compound	symmetry	system	measured	method	remark	result
Ti3AlC2	P63/mmc	-	-	r2SCAN+rVV10	-	photon-energy span of the hyperbolic band 0.00 eV; CIE 1976 a,b chroma 4; CIELAB L* 73; a* (redness/greenness) 2; CIELAB yellow-blue coordinate b* -3; plasma energy (minimum over polarisation directions) 1.70 eV
CuGaTeS	Cc, #9	-	-	HSEsol	-	mean atomic volume 22.1 Å³/atom
Y5Mg4Ru4	I4/mmm	-	-	r²SCAN	-	shear modulus 35 GPa; modulus of elasticity in tension 90 GPa
AlGeTe<sub>3</sub>	R-3, #148	-	-	r2SCAN+D4	-	min ω<sub>opt</sub>(Γ) 67 cm-1; highest optical phonon frequency for q → 0 including the nonanalytic term 303 cm-1; out-of-plane static relative permittivity ε<sub>r</sub> 6.78
MnPd2As	Fm-3m	(211) surface	-	r²SCAN	-	workfunction 4.63 eV
Ba<sub>4</sub>FeTaO<sub>8</sub>	Cmmm, #65	-	-	Boltzmann equation in r2SCAN+U	without scattering by spins	maximum-to-minimum directional phonon thermal conductivity ratio at 300 K from r²SCAN+U 1.4; smallest principal value of the r2SCAN+U lattice thermal conductivity tensor at 300 K 3.54 W/mK; average lattice thermal conductivity at 300 K from the Boltzmann transport equation with r2SCAN+U 4.41 W/mK
HgSnS<sub>3</sub>	Cmc2<sub>1</sub>, #36	-	-	r2SCAN+rVV10, harmonic	-	minimum optical phonon frequency at q = 0 (r2SCAN, imaginary given as negative) 22 cm-1; highest Γ-point phonon frequency without LO-TO splitting (r2SCAN) 356 cm-1; lowest wavenumber of the cell-doubling phonons calculated with r2SCAN (negative if imaginary) 6 cm-1; max. imag. phonon freq. (r2SCAN, listed as negative, 0 if none) 0 cm-1; maximum phonon frequency (r2SCAN) 359 cm-1; first moment of the normalized r2SCAN phonon density of states 181 cm-1
RhPb2	I4/mcm	-	-	r²SCAN	-	shear modulus 34 GPa; modulus of elasticity in tension 90 GPa
CaMgF<sub>4</sub>	C2/c, #15	element: F, site: F2	-	BSE on r2SCAN	-	Bethe-Salpeter exciton binding energy E<sub>b</sub> of the first F 1s absorption peak 1.4 eV; fluorine K-edge XANES linear dichroic signal 1.26 Mb
zinc-blende CdTe	F-43m	-	band gap 1.47 eV (direct)	r2SCAN+rVV10	-	calculated energy band gap 1.17 eV
Cs<sub>2</sub>MnTe<sub>2</sub>	Ibam, #72	-	-	r²SCAN	-	shear modulus 6 GPa; modulus of elasticity in tension 15 GPa
Zr<sub>4</sub>NbC<sub>5</sub>	R-3m, #166	-	-	r²SCAN	-	magnetic moment per atom 0.00 μB per atom
Cu4MnS4	I-42m	-	-	r²SCAN	-	theoretical density 4.79 g/cm3; decomposition energy ΔE<sub>d</sub> (compound minus competing phases) 16 meV atom⁻¹; cohesive energy (E<sub>coh</sub>) 3.85 eV per atom; N(E<sub>F</sub>) 0.37 per eV per atom
Sc<sub>2</sub>Rh<sub>3</sub>In	P-3m1, #164	(0001) surface plane	-	r²SCAN	-	workfunction 3.13 eV
MgCr2S4	Fd-3m	-	-	r²SCAN	-	site magnetic moment (max.) 2.80 Bohr magnetons; volume magnetization μ<sub>0M</sub> 0.53 T; magnetic energy difference ΔE = E<sub>other</sub> − E<sub>FM</sub> (lowest-energy other order) 8 meV per magnetic atom
Ca<sub>3</sub>YPt<sub>4</sub>	Pm, #6	-	-	phonons alone in r2SCAN, at 300 K	-	electronic mean free path ℓ at T = 300 K calculated with r²SCAN 23.2 nm
V<sub>5</sub>Si<sub>3</sub>N	P6<sub>3</sub>/mcm, #193	(11-22) surface plane	-	r²SCAN	-	workfunction 4.38 eV
Ti4AgIn	Cmmm	-	-	r2SCAN, with independent particles	-	k (film, λ = 193 nm) 2.21; film RI at 193 nm 1.18; film thickness required to reach an optical density of 3 at 193 nm 50 nm
SrCdGa	C2/m, #12	-	-	r²SCAN	-	magnetic moment per atom 0.00 μB per atom
YInO<sub>3</sub>	R-3, #148	-	-	DD-RSH-CAM with spin-orbit coupling	-	calculated lowest direct band-to-band transition energy minus band gap in DD-RSH-CAM 0.30 eV
Bi<sub>3</sub>InTe<sub>6</sub>	R3m, #160	temperature: 300, bands: hse06, doping: 19	-	r2SCAN's bands fitted to HSE06's (with spin-orbit coupling)	-	band gap E<sub>g</sub> used in the calculation (HSE06 including spin–orbit interaction, overlap counted as negative) 0.03 eV
GaSn2Bi	R3m	-	-	r²SCAN	-	calculated energy band gap 0.00 eV
spinel CdAl<sub>2</sub>O<sub>4</sub>	Fd-3m, #227	-	-	full matrix elements in PBEsol, on HSE06's bands	-	electron mobility calculated with full electron–phonon matrix elements 280 cm² V⁻¹ s⁻¹
CoSbS	P2<sub>1</sub>3, #198	-	-	a thermal average over PBEsol's bands (fitted to HSE06's, with spin-orbit coupling)	-	electron conductivity effective mass (HSE06) 1.516 mₑ; conductivity effective mass of holes from the HSE06 band structure 0.421 mₑ